Simulation summary

Li4Mg24Zn8Hf3O40 (P1) by HSE06 → calculated band gap 5.39 eV